crystal, system, functional, remark, thermochemical threshold energy at 0 K [eV]
gas-phase dissociative ionization e⁻ + c-C3F6O → C2F3O (SMILES F[C]1OC1(F)F) + CF3⁺ + 2 e⁻, parent molecule: hexafluoropropylene oxide, ωB97M-V//ωB97X-D3(BJ), -, 13.19
dissociative electron attachment to gas-phase ZrI yielding I⁻ and Zr, -, B2GP-PLYP-D3(BJ)//ωB97X-D3(BJ), not checked against measurements; a ground state's spin is unsure; an atom's spin-orbit lowering may be too small, 0.41
gas-phase dissociative ionization e⁻ + BMe(NH3) → BMe⁺ + NH3 + 2 e⁻, -, PBE0-D3(BJ)//ωB97X-D3(BJ), not checked against measurements, 9.02
the gas-phase dissociative electron attachment e⁻ + RuCl(CO) → Ru(CO)⁻ + Cl, -, PBE0-D3(BJ)//ωB97X-D3(BJ), not checked against measurements; a ground state's spin is unsure, 2.56
gas-phase dissociative electron attachment e⁻ + FeCpCl(CO)2 → FeCp(CO)2 + Cl⁻, -, ωB97M-V//ωB97X-D3(BJ), not checked against measurements, -0.51
the gas-phase ion-pair formation e⁻ + SiF3(SH) → SiF2(SH)⁺ + F⁻ + e⁻, -, B2GP-PLYP-D3(BJ)//ωB97X-D3(BJ), not checked against measurements, 11.32
gas-phase dissociative ionization e⁻ + Mo(Me-amd) → Mo⁺ + Me-amd + 2 e⁻, "Me-amd: N,N'-dimethylacetamidinato", ωB97M-V//ωB97X-D3(BJ), not checked against measurements, 9.61
the gas-phase dissociative ionization e⁻ + SiH3(OCH2CF3) → SiH2(OCH2CF3) + H⁺ + 2 e⁻, -, ωB97M-V//ωB97X-D3(BJ), not checked against measurements, 17.40